Computed values

Crystal, Space group, Theory, Remark, Energy of formation [eV per atom]
InAl5Sb6, P3m1, PBEsol, -, -0.09
Mg4Ta2Se9, P-3c1, r²SCAN, doubtful: it includes the strain energy of another functional's geometry, -1.08
LuTiAl2O6, P4/mmm, PBEsol, -, -2.78
Pb2ZrSnO6, P4/mmm, PBE, doubtful: it includes the strain energy of another functional's geometry, -1.91
AuTlO2, P4mm, MACE-MPA-0 (machine-learned potential), doubtful: it includes the strain energy of another functional's geometry, -0.24
Na2H2PCl, Pm, PET-OMat-S (machine-learned potential), -, -0.67
HfPt7Si8, Pm, PBEsol, -, -0.69
HfZrCN, R3m, PBEsol, -, -1.53